{"compound": "(100)-oriented tetragonal Cu₂CeSi₂ surface", "space_group": "I4/mmm, #139", "system": "8.1 Å film", "method": "MACE-MPA-0 (machine-learned potential)", "surface energy [J/m2]": 1.45}
{"compound": "tetragonal neptunium (Np)", "space_group": "P4/nmm, #129", "system": "(100)-oriented surface, 6.8 Å film", "method": "PET-OMat-S (machine-learned potential)", "surface energy [J/m2]": 1.52}
{"compound": "(112̄0)-oriented rhombohedral ordered YTe₀.₅S₀.₅ surface", "space_group": "R3m, #160", "system": "5.9 Å film", "method": "DFT (r2SCAN)", "surface energy [J/m2]": 0.97}
{"compound": "(100)-oriented orthorhombic Pt₅Mo surface", "space_group": "Cmmm, #65", "system": "7.8 Å film", "method": "MACE-MPA-0 (machine-learned potential)", "surface energy [J/m2]": 2.07}